Computed values

- ordered Hg₀.₇₅Cd₀.₂₅Sb [P1̄, triclinic], NSP calculation: r²SCAN energy of formation 0.00 eV/atom
- Zr₄CdZn₂ [Cmmm, orthorhombic]: r²SCAN energy of formation -0.20 eV/atom
- EuMgS₂ [R3̄m, rhombohedral]: GGA-PBE energy of formation -1.74 eV/atom
- Cu₂CoO₃ [Pmmn, orthorhombic]: r²SCAN energy of formation -0.84 eV/atom
- Mn3Sb4 [C2/m]: GGA-PBE energy of formation 0.04 eV/atom
- Ta₂VN₃ [P6̄2m, hexagonal]: r²SCAN energy of formation -1.30 eV/atom
- UOTe [P4/nmm]: r2SCAN+rVV10 energy of formation -2.42 eV/atom
- NaBe₂(BO₃)Cl₂ [R32, rhombohedral]: r2SCAN+rVV10 energy of formation -2.55 eV/atom
- hexagonal La2O3 [P-3m1]: BEEF-vdW energy of formation -3.46 eV/atom; vs measured: formation enthalpy -1800 kJ/mol (298 K)
- Mg₁₃TlPb₅ [P4/mmm, tetragonal]: r²SCAN energy of formation -0.12 eV/atom
- La2CSe [R-3m]: GGA-PBE energy of formation -0.99 eV/atom
- Hf₂Ti₃Al [P6̄m2, hexagonal]: r²SCAN energy of formation -0.09 eV/atom
- TaVC2 [P4/mmm]: r²SCAN energy of formation -0.58 eV/atom
- Ca₃VN₃ [Cmcm, orthorhombic]: GGA-PBE energy of formation -1.06 eV/atom
- GeNCl [Pmmn, orthorhombic]: r2SCAN+D4 energy of formation -0.34 eV/atom
- Ta₄GaC₃ [P6₃/mmc, hexagonal]: r²SCAN energy of formation -0.66 eV/atom